Relaxed structures from a DFT study of O on Sb's site at the Al core of the 90° Shockley partial in AlSb (F-43m)

They can include metastable forms and reference structures, such as a clean host or a free molecule. Learned potentials proposed many of the starting structures, and made any amorphous part.

The defect in the dipole's cell (Al288OSb287, net moment 1 μB), relaxed in r2SCAN:
576
Lattice="21.3824 -21.4636 0.0156 23.9224 21.4636 -0.0279 0 0 17.4789" pbc="T T T"
Sb 22.27 -18.339 0.026
Al 24.771 -17.436 0.037
Sb 24.644 -14.76 0.03
Sb 17.071 -14.741 0.015
Al 19.601 -13.847 0.022
Al 27.129 -13.818 0.024
Sb 11.958 -11.165 0.023
Sb 19.564 -11.165 0.015
Sb 27.099 -11.157 0.018
Al 22.092 -10.276 0.017
Sb 22.13 -7.598 0.012
Sb 29.629 -7.627 0.009
Al 32.138 -6.754 0.023
Al 17.094 -6.684 0.001
Al 24.656 -6.699 0.013
Al 9.388 -6.629 0.018
Sb 32.193 -4.081 0.024
Sb 24.789 -4.02 0.008
Sb 9.315 -3.935 0.027
Al 4.172 -3.123 0.018
Al 19.795 -3.126 -0.002
Al 27.322 -3.117 0.009
Al 1.231 0.449 0.038
Al 22.694 0.456 -0.005
Sb 23.018 3.124 -0.003
Sb 38.588 3.085 0.006
Al 25.562 4.034 0.005
Al 41.111 4.04 -0.007
Sb 10.818 6.543 0.043
Sb 25.689 6.712 0.001
Sb 33.326 6.658 0.024
Sb 18.203 6.763 -0.005
Al 20.708 7.631 -0.003
Al 28.229 7.602 0.01
Al 35.871 7.585 0
Sb 13.218 10.255 -0.015
Sb 20.726 10.29 -0.002
Sb 28.272 10.288 0.002
Al 15.728 11.097 0.01
Al 23.231 11.191 -0.005
Al 30.806 11.19 0.014
Sb 15.702 13.749 0.045
Sb 23.188 13.864 -0.011
Sb 30.788 13.883 -0.002
Al 18.185 14.667 -0.021
Al 25.698 14.76 -0.01
Sb 25.581 17.436 -0.018
Sb 3.783 -0.457 0.111
Al 8.68 0.424 0.113
Sb 8.58 3.121 0.133
Al 11.192 3.83 0.146
Al 33.304 3.952 0.069
Al 34.719 -3.293 0.174
Al 15.146 0.746 0.278
Sb 35.254 -0.679 0.633
Al 12.766 1.175 1.232
O 12.439 3.089 1.315
Al 14.036 3.915 1.846
Sb 37.87 -0.67 1.932
Sb 13.328 -3.851 2.035
Al 13.257 -6.569 2.127
Al 15.973 -3.06 2.147
Al 26.501 0.454 2.142
Al 7.107 4.093 2.14
Sb 14.331 6.6 2.148
Al 9.482 7.603 2.098
Sb 18.494 -18.32 2.197
Al 21.009 -17.419 2.207
Sb 20.878 -14.745 2.204
Sb 28.37 -14.72 2.197
Al 15.755 -13.879 2.2
Al 23.39 -13.851 2.207
Sb 15.75 -11.173 2.192
Sb 23.35 -11.177 2.199
Sb 30.842 -11.205 2.172
Al 33.35 -10.351 2.18
Al 18.293 -10.273 2.201
Al 25.858 -10.272 2.202
Al 10.695 -10.221 2.211
Sb 33.332 -7.707 2.197
Sb 18.335 -7.584 2.201
Sb 25.892 -7.601 2.196
Sb 10.709 -7.501 2.2
Al 20.881 -6.701 2.198
Al 28.407 -6.715 2.191
Sb 5.487 -3.997 2.209
Sb 21.017 -4.021 2.197
Sb 28.517 -4.039 2.193
Al 38.266 -3.308 2.169
Al 31.035 -3.157 2.218
Al 23.566 -3.114 2.191
Sb 31.369 -0.483 2.176
Sb 16.505 -0.435 2.239
Sb 23.925 -0.448 2.175
Al 19.012 0.439 2.198
Al 42.791 0.473 2.155
Sb 4.65 3.115 2.198
Sb 19.274 3.113 2.171
Sb 26.838 3.124 2.175
Al 37.183 3.901 2.187
Al 21.792 4.024 2.186
Al 29.423 3.989 2.194
Sb 37.138 6.623 2.177
Sb 21.921 6.698 2.179
Sb 29.507 6.684 2.186
Al 16.87 7.502 2.174
Al 24.439 7.609 2.185
Al 32.063 7.564 2.225
Sb 16.927 10.18 2.196
Sb 24.481 10.289 2.181
Sb 32.093 10.277 2.197
Al 19.431 11.115 2.18
Al 27.004 11.192 2.184
Sb 19.41 13.793 2.18
Sb 26.978 13.874 2.178
Al 21.904 14.721 2.174
Al 29.504 14.784 2.185
Sb 21.792 17.399 2.162
Al 24.28 18.319 2.164
Sb 23.927 20.994 2.179
Al 35.841 -6.892 2.265
Al 8.009 -3.045 2.25
Al 5.099 0.452 2.271
Sb 34.542 3.052 2.292
Sb 35.821 -4.257 2.359
Sb 7.696 -0.376 2.448
Al 33.862 0.454 2.57
Sb 12.659 -0.162 3.776
Sb 15.332 3.119 4.134
Al 12.118 -2.836 4.197
Al 38.904 0.447 4.228
Sb 14.506 -7.503 4.337
Sb 41.497 -0.461 4.28
Al 17.906 3.996 4.271
Al 41.103 4.028 4.346
Al 13.251 7.628 4.349
Al 20.543 18.333 4.339
Sb 22.273 -18.333 4.389
Al 24.774 -17.428 4.395
Sb 17.069 -14.754 4.38
Sb 24.636 -14.759 4.395
Al 19.599 -13.858 4.387
Al 27.129 -13.854 4.397
Sb 11.96 -11.178 4.387
Sb 19.569 -11.178 4.38
Sb 27.085 -11.191 4.387
Al 22.096 -10.285 4.384
Al 29.591 -10.324 4.362
Al 14.485 -10.219 4.367
Sb 29.59 -7.668 4.375
Sb 22.137 -7.608 4.376
Al 32.099 -6.84 4.38
Al 17.073 -6.65 4.38
Al 24.659 -6.7 4.379
Al 9.455 -6.527 4.39
Sb 32.12 -4.204 4.394
Sb 39.481 -4.107 4.391
Sb 17.169 -3.961 4.383
Sb 24.792 -4.027 4.37
Sb 9.478 -3.784 4.393
Al 4.14 -3.137 4.384
Al 19.761 -3.109 4.374
Al 27.319 -3.122 4.379
Sb 3.771 -0.464 4.392
Sb 27.646 -0.456 4.359
Sb 20.128 -0.446 4.432
Al 15.189 0.445 4.373
Al 22.692 0.449 4.38
Al 30.192 0.412 4.399
Al 1.246 0.458 4.365
Sb 23.031 3.118 4.359
Sb 30.668 3.078 4.402
Sb 38.561 3.11 4.355
Sb 8.191 3.209 4.391
Al 25.577 4.026 4.361
Sb 33.325 6.635 4.433
Sb 18.13 6.66 4.351
Sb 25.702 6.71 4.361
Sb 10.704 6.91 4.35
Al 20.649 7.567 4.351
Al 28.241 7.612 4.364
Al 35.871 7.567 4.372
Sb 20.695 10.24 4.358
Sb 13.213 10.275 4.359
Sb 28.292 10.305 4.363
Al 15.731 11.101 4.387
Al 23.203 11.16 4.361
Al 30.83 11.227 4.373
Sb 15.71 13.746 4.427
Sb 23.17 13.838 4.358
Sb 30.841 13.937 4.363
Al 18.181 14.688 4.371
Al 25.679 14.741 4.358
Sb 25.557 17.417 4.351
Al 34.584 -3.305 4.523
Al 33.288 3.92 4.493
Al 8.794 0.619 4.755
Sb 34.251 -0.706 4.915
Al 10.436 4.395 4.869
Al 11.151 0.654 5.806
Al 14.401 4.063 6.442
Sb 15.769 -11.148 6.546
Sb 18.348 -7.587 6.549
Al 13.242 -6.543 6.516
Sb 21.023 -4.031 6.545
Sb 13.279 -3.808 6.473
Sb 31.495 -0.568 6.488
Sb 37.956 -0.504 6.49
Al 26.445 0.463 6.543
Al 42.775 0.46 6.474
Sb 19.174 3.111 6.47
Al 21.729 4.003 6.506
Sb 14.434 6.717 6.534
Sb 21.898 6.681 6.533
Al 16.946 7.578 6.549
Al 24.424 7.589 6.538
Sb 24.469 10.269 6.542
Al 19.467 11.133 6.547
Al 26.994 11.169 6.545
Sb 19.437 13.798 6.544
Sb 26.962 13.85 6.54
Al 21.919 14.745 6.541
Al 29.485 14.752 6.541
Sb 21.802 17.424 6.529
Al 24.292 18.338 6.536
Sb 23.956 21.016 6.524
Sb 18.471 -18.331 6.563
Al 20.993 -17.432 6.575
Sb 20.867 -14.755 6.577
Sb 28.354 -14.718 6.604
Al 23.382 -13.862 6.583
Al 15.795 -13.841 6.565
Sb 23.341 -11.187 6.574
Sb 30.826 -11.138 6.574
Al 18.309 -10.268 6.562
Al 25.849 -10.281 6.571
Al 33.351 -10.327 6.566
Al 10.695 -10.229 6.57
Sb 33.338 -7.678 6.576
Sb 25.876 -7.613 6.568
Sb 10.706 -7.51 6.567
Al 35.844 -6.843 6.624
Al 20.891 -6.706 6.559
Al 28.39 -6.736 6.563
Sb 28.484 -4.072 6.568
Sb 5.459 -4.035 6.56
Al 30.98 -3.166 6.552
Al 38.227 -3.187 6.558
Al 7.971 -3.073 6.567
Al 23.568 -3.125 6.553
Al 15.908 -3.024 6.578
Sb 23.916 -0.46 6.552
Al 4.868 0.443 6.628
Al 18.788 0.45 6.588
Sb 4.587 3.122 6.588
Sb 11.923 3.132 6.556
Sb 26.816 3.13 6.551
Al 29.385 4.025 6.557
Al 37.267 4.004 6.577
Al 7.045 4.085 6.642
Sb 29.491 6.71 6.557
Sb 37.19 6.696 6.555
Al 32.044 7.59 6.588
Al 9.446 7.684 6.591
Sb 16.965 10.237 6.572
Sb 32.086 10.294 6.563
Sb 35.812 -4.196 6.684
Sb 7.347 -0.458 6.707
Sb 16.169 -0.352 6.724
Sb 34.732 3.058 6.678
Al 35.487 0.464 6.921
Sb 11.145 -0.432 8.31
Al 11.795 -3.032 8.614
Al 30.218 0.43 8.616
Al 39.173 0.451 8.626
Al 14.488 -10.243 8.726
Sb 14.523 -7.54 8.682
Al 17.086 -6.685 8.731
Sb 39.482 -4.128 8.716
Sb 17.212 -4.007 8.712
Sb 24.772 -4.03 8.749
Al 19.781 -3.125 8.726
Al 27.298 -3.125 8.743
Sb 20.137 -0.462 8.704
Sb 27.651 -0.459 8.722
Sb 41.675 -0.466 8.706
Al 22.669 0.455 8.708
Sb 22.991 3.122 8.697
Sb 30.661 3.092 8.727
Sb 15.619 3.258 8.665
Al 25.542 4.028 8.719
Al 41.122 4.044 8.74
Al 10.728 4.116 8.742
Al 18.115 4.074 8.704
Sb 18.202 6.728 8.731
Sb 25.678 6.706 8.729
Sb 10.717 6.766 8.727
Al 13.223 7.616 8.723
Al 20.703 7.612 8.727
Al 28.218 7.596 8.741
Al 35.862 7.574 8.737
Sb 13.217 10.261 8.723
Sb 20.727 10.278 8.734
Sb 28.261 10.279 8.737
Al 23.23 11.183 8.729
Al 30.795 11.173 8.75
Sb 23.188 13.859 8.726
Sb 30.768 13.861 8.735
Al 18.187 14.676 8.722
Al 25.698 14.758 8.728
Sb 25.581 17.435 8.722
Al 20.551 18.315 8.721
Sb 22.25 -18.337 8.771
Al 24.744 -17.43 8.794
Sb 24.633 -14.756 8.775
Sb 17.075 -14.738 8.757
Al 19.606 -13.849 8.767
Al 27.116 -13.815 8.781
Sb 11.954 -11.173 8.758
Sb 19.566 -11.168 8.756
Sb 27.092 -11.154 8.762
Al 22.095 -10.282 8.762
Al 29.595 -10.263 8.766
Sb 22.127 -7.604 8.754
Sb 29.622 -7.606 8.756
Al 32.137 -6.751 8.759
Al 9.368 -6.668 8.757
Al 24.651 -6.707 8.756
Sb 32.181 -4.082 8.752
Sb 9.276 -3.987 8.762
Al 4.171 -3.123 8.761
Al 8.658 0.423 8.833
Al 1.228 0.453 8.782
Sb 8.299 3.114 8.777
Sb 38.597 3.093 8.752
Al 33.278 3.916 8.808
Sb 33.32 6.632 8.764
Al 15.725 11.123 8.758
Sb 15.696 13.779 8.798
Al 34.698 -3.283 8.917
Sb 3.776 -0.455 8.863
Al 15.084 0.671 9.034
Sb 35.206 -0.667 9.399
Al 12.736 0.657 10.151
Sb 13.32 -3.895 10.746
Sb 37.856 -0.656 10.657
Al 14.393 4.157 10.836
Sb 18.509 -18.314 10.947
Sb 28.372 -14.724 10.943
Al 15.749 -13.877 10.937
Sb 15.741 -11.168 10.925
Sb 23.352 -11.183 10.948
Sb 30.835 -11.177 10.934
Al 33.352 -10.351 10.923
Al 18.287 -10.275 10.939
Al 10.69 -10.234 10.948
Sb 33.339 -7.709 10.925
Sb 18.323 -7.584 10.936
Sb 25.886 -7.611 10.941
Sb 10.704 -7.518 10.938
Al 20.869 -6.701 10.934
Al 28.401 -6.731 10.95
Al 13.258 -6.598 10.85
Sb 28.491 -4.054 10.931
Sb 20.996 -4.02 10.931
Al 38.254 -3.292 10.913
Al 31.002 -3.173 10.935
Al 15.965 -3.072 10.884
Al 23.541 -3.116 10.926
Sb 31.285 -0.494 10.861
Sb 23.848 -0.445 10.92
Al 19.04 0.438 10.938
Al 26.397 0.467 10.885
Al 42.813 0.481 10.907
Sb 19.299 3.111 10.885
Sb 26.805 3.129 10.908
Sb 11.956 3.158 10.861
Al 37.176 3.893 10.927
Al 21.807 4.023 10.904
Al 29.393 4.001 10.919
Al 7.067 4.083 10.939
Sb 37.129 6.617 10.916
Sb 21.928 6.698 10.913
Sb 29.492 6.691 10.926
Sb 14.461 6.794 10.916
Al 9.476 7.64 10.913
Al 16.975 7.609 10.916
Al 24.442 7.611 10.918
Sb 16.982 10.261 10.935
Sb 24.484 10.29 10.917
Sb 32.087 10.267 10.934
Al 19.478 11.161 10.92
Al 27.005 11.193 10.921
Sb 19.435 13.827 10.92
Sb 26.979 13.875 10.917
Al 21.926 14.74 10.914
Al 29.504 14.785 10.924
Sb 21.809 17.413 10.905
Al 24.295 18.33 10.909
Sb 23.946 21.004 10.934
Al 21.028 -17.417 10.971
Sb 20.883 -14.744 10.953
Al 23.397 -13.857 10.965
Al 25.862 -10.282 10.958
Al 35.834 -6.854 11.022
Sb 5.494 -3.994 10.952
Al 8.02 -3.045 10.989
Sb 16.546 -0.453 10.962
Al 5.108 0.458 11.016
Sb 34.524 3.026 11.043
Sb 4.615 3.114 10.959
Al 32.054 7.555 10.957
Sb 35.792 -4.205 11.13
Sb 7.708 -0.371 11.182
Al 33.75 0.442 11.334
Sb 12.779 -0.421 12.67
Al 38.91 0.452 12.947
Al 12.163 -3.012 12.994
Sb 41.499 -0.458 13.016
Al 30.085 0.45 13.014
Sb 15.589 3.102 12.97
Sb 17.066 -14.747 13.119
Al 19.598 -13.856 13.129
Sb 11.956 -11.18 13.128
Sb 19.564 -11.175 13.12
Sb 27.093 -11.213 13.14
Al 22.091 -10.284 13.125
Al 14.481 -10.22 13.107
Sb 29.586 -7.709 13.132
Sb 22.127 -7.607 13.114
Sb 14.499 -7.506 13.081
Al 32.096 -6.895 13.114
Al 17.066 -6.655 13.121
Al 24.649 -6.703 13.118
Al 9.451 -6.543 13.129
Sb 32.082 -4.262 13.099
Sb 39.484 -4.098 13.123
Sb 17.162 -3.966 13.124
Sb 24.772 -4.028 13.107
Sb 9.482 -3.81 13.137
Al 4.155 -3.128 13.131
Al 19.754 -3.109 13.118
Al 27.296 -3.127 13.107
Sb 3.795 -0.455 13.147
Sb 27.57 -0.453 13.085
Al 15.279 0.42 13.122
Al 1.269 0.465 13.118
Al 22.678 0.458 13.143
Sb 23.032 3.124 13.097
Sb 30.648 3.09 13.13
Sb 38.566 3.113 13.092
Sb 8.268 3.255 13.149
Al 18.081 4.007 13.067
Al 25.571 4.036 13.099
Al 41.108 4.035 13.087
Al 10.752 4.125 13.064
Sb 18.181 6.678 13.094
Sb 25.697 6.719 13.104
Sb 10.742 6.771 13.074
Al 20.685 7.583 13.098
Al 28.235 7.618 13.107
Al 35.866 7.566 13.11
Al 13.232 7.652 13.099
Sb 13.216 10.295 13.107
Sb 20.719 10.255 13.099
Sb 28.289 10.309 13.104
Al 15.736 11.111 13.125
Al 23.222 11.171 13.104
Al 30.827 11.223 13.11
Sb 23.184 13.847 13.099
Sb 30.838 13.931 13.101
Al 18.188 14.697 13.111
Al 25.692 14.749 13.1
Sb 25.572 17.425 13.094
Al 20.548 18.337 13.077
Sb 22.307 -18.327 13.158
Al 24.822 -17.435 13.193
Sb 24.653 -14.767 13.152
Al 27.154 -13.878 13.158
Al 29.606 -10.37 13.153
Sb 20.126 -0.446 13.188
Al 33.28 3.928 13.229
Sb 33.316 6.638 13.171
Sb 15.717 13.756 13.164
Al 34.507 -3.314 13.311
Al 8.838 0.661 13.458
Sb 33.996 -0.69 13.823
Al 11.201 0.638 14.52
Sb 31.36 -0.668 15.066
Sb 37.917 -0.51 15.185
Al 42.774 0.462 15.211
Sb 11.986 3.133 15.185
Al 14.458 4.047 15.15
Sb 18.472 -18.33 15.303
Al 20.996 -17.433 15.321
Sb 20.867 -14.756 15.317
Al 23.383 -13.865 15.324
Al 15.794 -13.834 15.305
Sb 30.867 -11.27 15.337
Sb 23.336 -11.19 15.313
Sb 15.766 -11.142 15.289
Al 18.307 -10.264 15.302
Al 25.845 -10.292 15.31
Al 33.345 -10.337 15.312
Al 10.694 -10.23 15.312
Sb 33.333 -7.689 15.323
Sb 18.346 -7.584 15.291
Sb 25.866 -7.623 15.305
Sb 10.707 -7.513 15.311
Al 28.382 -6.762 15.304
Al 20.888 -6.702 15.299
Al 13.251 -6.577 15.29
Sb 28.446 -4.097 15.299
Sb 5.479 -4.024 15.304
Sb 21.024 -4.027 15.288
Sb 13.302 -3.861 15.287
Al 30.962 -3.3 15.278
Al 38.22 -3.193 15.286
Al 7.992 -3.055 15.309
Al 23.569 -3.118 15.298
Al 15.92 -3.034 15.33
Sb 23.923 -0.453 15.307
Al 26.452 0.477 15.297
Sb 19.273 3.107 15.27
Sb 26.81 3.142 15.295
Al 21.796 4.014 15.279
Al 29.377 4.028 15.296
Al 37.276 4.014 15.312
Sb 14.448 6.712 15.258
Sb 21.915 6.693 15.289
Sb 29.49 6.713 15.298
Sb 37.19 6.703 15.293
Al 9.548 7.51 15.338
Al 16.953 7.578 15.274
Al 24.436 7.601 15.29
Al 32.041 7.599 15.328
Sb 16.975 10.234 15.301
Sb 24.479 10.281 15.29
Sb 32.084 10.299 15.303
Al 19.474 11.137 15.282
Al 27.003 11.179 15.291
Sb 19.443 13.801 15.28
Sb 26.972 13.86 15.285
Al 21.924 14.746 15.279
Al 29.496 14.763 15.283
Sb 21.807 17.425 15.265
Al 24.296 18.339 15.274
Sb 23.955 21.015 15.262
Sb 28.404 -14.742 15.363
Al 35.843 -6.862 15.359
Sb 35.809 -4.212 15.419
Sb 7.404 -0.433 15.432
Al 4.915 0.45 15.376
Al 18.822 0.451 15.358
Sb 4.723 3.134 15.372
Sb 34.736 3.083 15.413
Al 7.23 4.071 15.435
Sb 16.21 -0.362 15.487
Al 35.472 0.488 15.686
Sb 11.207 -0.309 17.094
Al 39.138 0.435 17.346
Sb 39.481 -4.134 17.443
Al 11.838 -2.945 17.399
Sb 27.768 -0.455 17.415
Sb 41.651 -0.47 17.428
Al 30.368 0.447 17.395
Sb 15.696 3.309 17.368
Al 13.228 7.614 17.445
Al 29.615 -10.294 17.477
Al 14.494 -10.244 17.48
Sb 14.533 -7.545 17.453
Sb 17.226 -4.008 17.464
Sb 20.16 -0.465 17.471
Sb 30.696 3.112 17.452
Al 18.179 4.125 17.458
Al 20.548 18.312 17.452
